Computed values

formula & symmetry & method & volume [Å³ per atom] \\
\hline
In2GaAlS6 & P-6m2, #187 & DFT (PBEsol) & 21 \\
monoclinic SSeW & Pm & PET-MAD-S 1.6+D3(BJ) (machine-learned potential) & 19 \\
tetragonal AlGaN$_{4}$Sc$_{2}$ & P4/mmm & PET-OMat-S+D3(BJ) (machine-learned potential) & 10 \\
rhombohedral Mg$_{6}$O$_{7}$Zn & R$\bar{3}$m & DFT (PBE) & 10 \\